When amorphous germanium-tellurium-selenium (33 at.% Ge, 14 at.% Te and 53 at.% Se) is calculated with r2SCAN with HSE06's shift (remark: a learned potential made the glass), the index of refraction at 1550 nm is 2.749.
We ran r2SCAN with HSE06's shift on amorphous silicon-sulfur (33 at.% Si and 67 at.% S) (remark: a learned potential made the glass) and found that its index of refraction at 1550 nm is 1.840.
When amorphous gallium-arsenic-selenium (14 at.% Ga, 48 at.% As and 38 at.% Se) is calculated with r2SCAN with HSE06's shift (remark: a learned potential made the glass), the index of refraction at 1550 nm is 3.209.
We ran r2SCAN with HSE06's shift on amorphous Sb11Te55Se34 (remark: a learned potential made the glass) and found that its index of refraction at 1550 nm is 4.424.
When amorphous Sb40Se32S28 is calculated with r2SCAN with HSE06's shift (remark: a learned potential made the glass), the index of refraction at 1550 nm is 3.026.
We ran r2SCAN with HSE06's shift on amorphous indium-tin-arsenic-selenium (17 at.% In, 9 at.% Sn, 14 at.% As and 60 at.% Se) (remark: a learned potential made the glass) and found that its index of refraction at 1550 nm is 2.893.
When amorphous As30Sn6Se48Te16 is calculated with r2SCAN with HSE06's shift (remark: a learned potential made the glass), the index of refraction at 1550 nm is 3.173.
When amorphous germanium-arsenic-tellurium-selenium (25 at.% Ge, 17 at.% As, 14 at.% Te and 44 at.% Se) is calculated with r2SCAN with HSE06's shift (remark: a learned potential made the glass), the index of refraction at 1550 nm is 3.021.
We ran r2SCAN with HSE06's shift on amorphous Si20Ge18Te62 (remark: a learned potential made the glass) and found that its index of refraction at 1550 nm is 3.496.
When amorphous germanium-tellurium-selenium (7 at.% Ge, 86 at.% Te and 7 at.% Se) is calculated with r2SCAN with HSE06's shift (remark: a learned potential made the glass), the index of refraction at 1550 nm is 4.633.
We ran r2SCAN with HSE06's shift on amorphous silicon-arsenic-antimony-sulfur (19 at.% Si, 15 at.% As, 12 at.% Sb and 54 at.% S) (remark: a learned potential made the glass) and found that its index of refraction at 1550 nm is 2.346.
When amorphous germanium-antimony-tellurium-selenium (42 at.% Ge, 25 at.% Sb, 25 at.% Te and 8 at.% Se) is calculated with r2SCAN with HSE06's shift (remark: a learned potential made the glass), the index of refraction at 1550 nm is 5.066.